Simulation summary

Sn4SSeTe2 (Pm) was studied in r2SCAN, where its effective mass of electrons equals 0.18 m_0.
Within LDA, trigonal CsRbSnF$_{6}$ (P3m1) (+2% biaxial strain in the (10-10) plane) is found to have an effective mass of electrons of 0.67 m_0.
Within rev-vdW-DF2, monoclinic SiO$_{2}$ (silicon dioxide) (Cc) (-2.4% uniaxial strain along [010]) is found to have an effective mass of electrons of 0.52 m_0. Measurements on SiO2 (amorphous) find an electron mass of 0.5 m_e (film, tunnelling effective mass, thermally grown thin oxide, Fowler-Nordheim tunnelling).
monoclinic W$_{4}$S$_{3}$Se$_{5}$ (Cm) (+1.5% biaxial strain in the (100) plane) was studied in PBE+D3(BJ) (remark: doubtful), where its effective mass of electrons equals 0.52 m_0.
monoclinic SnGe$_{3}$Se$_{4}$ (Pm) was studied in LDA, where its effective mass of electrons equals 0.21 m_0.
HPbOCl (Pnma) (+4.5% shear strain between [001] and [010]) was studied in LDA, where its effective mass of electrons equals 0.82 m_0.
CaBaZr2O6 (P4mm) was studied in LDA (remark: doubtful), where its effective mass of electrons equals 0.57 m_0.
Within MS2, LuYAl2O6 (R32) is found to have an effective mass of electrons of 1.13 m_0.
orthorhombic Cd$_{5}$S$_{3}$SeTe (Imm2) was studied in LDA, where its effective mass of electrons equals 0.06 m_0.
K2SrC2O6 (R-3m) was studied in PBEsol (remark: doubtful), where its effective mass of electrons equals 0.68 m_0.
Mg3Zn2O5 (R-3m) (at 8 GPa) was studied in PBEsol, where its effective mass of electrons equals 0.32 m_0.
cubic Pb$_{2}$CaMoO$_{6}$ (Fm$\bar{3}$m) was studied in PBEsol, where its effective mass of electrons equals 0.68 m_0.
LuYO3 (P3m1) was studied in WC, where its effective mass of electrons equals 0.80 m_0.
Within PBE+D3, thortveitite-type In2Ge2O7 (C2/m) (+3.6% biaxial strain in the (010) plane) is found to have an effective mass of electrons of 0.20 m_0.
Within r2SCAN, rocksalt lithium chloride (at 3 GPa) is found to have an effective mass of electrons of 0.42 m_0.
tetragonal CaZn$_{3}$O$_{4}$ (I$\bar{4}$2m) was studied in LDA, where its effective mass of electrons equals 0.27 m_0.
ZnO (zinc(II) oxide) was studied in PBE, where its effective mass of electrons equals 0.14 m_0. As measured, it has an electron mass of 0.27 m_e (hexagonal, 300 K).
wurtzite CdS (P63mc) was studied in LDA, where its effective mass of electrons equals 0.11 m_0. In experiments on it, the electron mass is 0.2 m_e (at Γ).
cubic TiO$_{2}$ (titania) (Fm$\bar{3}$m) (on the lattice of ZrO2) was studied in MS2, where its effective mass of electrons equals 1.12 m_0. When unstrained TiO2 (anatase, I41/amd) is measured, the electron mass is 1 m_e (smallest effective mass, slightly oxygen-deficient).
Within PBEsol, orthorhombic Sc$_{2}$ZrO$_{5}$ (Cmc2$_{1}$) is found to have an effective mass of electrons of 1.60 m_0.
Within PBE+D3(BJ), tetragonal InNbS$_{4}$ (I$\bar{4}$) is found to have an effective mass of electrons of 0.56 m_0.
A 2D sheet of MoSeTe (+0.75% uniaxial strain in its plane, at right angles to a shortest lattice vector) was studied in revPBE, where its effective mass of electrons equals 0.59 m_0.
Within optB86b-vdW, hexagonal Li$_{6}$PAs (P$\bar{6}$m2) (+1.5% biaxial strain in the (10-10) plane) is found to have an effective mass of electrons of 0.30 m_0.
tetragonal InGa$_{5}$Al$_{2}$N$_{8}$ (I$\bar{4}$m2) was studied in PBEsol, where its effective mass of electrons equals 0.18 m_0.